First-principles data

Zr₂N₂Te in No. 194 | DFT-r2SCAN | states at Fermi level with spin-orbit coupling: 0.09 per eV per atom
MnAu2Zn in P4/mmm | DFT-r2SCAN | states at Fermi level with spin-orbit coupling: 0.28 per eV per atom
Sc₃Mg₃PdAu₂ in No. 189 | DFT-r2SCAN | states at Fermi level with spin-orbit coupling: 0.91 per eV per atom
Ni₃Ir in No. 139 | DFT-r2SCAN | states at Fermi level with spin-orbit coupling: 1.16 per eV per atom | cohesive energy with spin-orbit coupling: 5.02 eV/atom
PdPtAgSb in No. 216 | DFT-r2SCAN | states at Fermi level with spin-orbit coupling: 0.36 per eV per atom
Ir₂PtZn₆ in No. 191 | DFT-r2SCAN | states at Fermi level with spin-orbit coupling: 0.30 per eV per atom | cohesive energy with spin-orbit coupling: 3.25 eV/atom
Ti₂AuN in No. 194 | DFT-r2SCAN | states at Fermi level with spin-orbit coupling: 0.35 per eV per atom
HfCoAl₂ in No. 63 | DFT-r2SCAN | states at Fermi level with spin-orbit coupling: 0.45 per eV per atom | cohesive energy with spin-orbit coupling: 4.97 eV/atom
Hf2MnIr in Fm-3m | DFT-r2SCAN | states at Fermi level with spin-orbit coupling: 0.10 per eV per atom | cohesive energy with spin-orbit coupling: 6.04 eV/atom
YIrAs in No. 189 | DFT-r2SCAN | states at Fermi level with spin-orbit coupling: 0.37 per eV per atom
VMoRuPt in No. 47 | DFT-r2SCAN | states at Fermi level with spin-orbit coupling: 0.73 per eV per atom
Nb₂IrB₂ in No. 71 | DFT-r2SCAN | states at Fermi level with spin-orbit coupling: 0.52 per eV per atom | cohesive energy with spin-orbit coupling: 7.05 eV/atom
Fe₂Ni₃Pt₂ in No. 12 | DFT-r2SCAN | states at Fermi level with spin-orbit coupling: 0.90 per eV per atom | cohesive energy with spin-orbit coupling: 4.92 eV/atom
TlCuCrS3 in P21/m | DFT-r2SCAN | states at Fermi level with spin-orbit coupling: 0.35 per eV per atom
Ta3Nb2Ir in Cmmm | DFT-r2SCAN | states at Fermi level with spin-orbit coupling: 0.48 per eV per atom | cohesive energy with spin-orbit coupling: 7.27 eV/atom
YPt₂Au in No. 139 | DFT-r2SCAN | states at Fermi level with spin-orbit coupling: 0.31 per eV per atom
Hf₂NbVGe₂ in No. 71 | DFT-r2SCAN | states at Fermi level with spin-orbit coupling: 0.43 per eV per atom
L21 Pd₂HfIn | DFT-r2SCAN | states at Fermi level with spin-orbit coupling: 0.53 per eV per atom
La₂Pt₃GaGe₄ in No. 115 | DFT-r2SCAN | states at Fermi level with spin-orbit coupling: 0.35 per eV per atom
Mg4RhIrGe2 in P-6m2 | DFT-r2SCAN | states at Fermi level with spin-orbit coupling: 0.26 per eV per atom
Y₃Mg₃RhCuAu in No. 174 | DFT-r2SCAN | states at Fermi level with spin-orbit coupling: 0.83 per eV per atom
BaIn₂Sn₄ in No. 65 | DFT-r2SCAN | states at Fermi level with spin-orbit coupling: 0.41 per eV per atom
YIrH₃ in No. 63 | DFT-r2SCAN | states at Fermi level with spin-orbit coupling: 0.08 per eV per atom | cohesive energy with spin-orbit coupling: 4.21 eV/atom
ScRhPtCu in No. 216 | DFT-r2SCAN | states at Fermi level with spin-orbit coupling: 0.52 per eV per atom | cohesive energy with spin-orbit coupling: 5.26 eV/atom